Computed values

HSE06 predicts that a germanium vacancy in α-quartz germanium dioxide (space group P3₁21) (minimum-energy configuration at every charge state) (remark: depends on the cell's size; not checked against measurements) has a relaxation volume in charge state 0 of -7.6 Å^3, a slope of the defect formation energy versus biaxial strain in the (001) plane (tensile positive) for charge state 0 of -98 meV/%, a strain derivative of the defect formation energy for uniaxial stress along [100] (tensile strain positive), charge state 0, minimum over defect orientations of -82 meV/% and a dE_f/dε for uniaxial stress ∥ [100] (ε > 0 in tension, q = 0, max. over orientations) of 25 meV/%.

PBEsol gives Nb on Cu's site next to a vacancy of Cu in Cu (space group Fm-3m) (in the lowest form on its migration path) (remark: a rival form or path lies close; this method missed its lab check) a defect relaxation volume of 2.5 Å^3.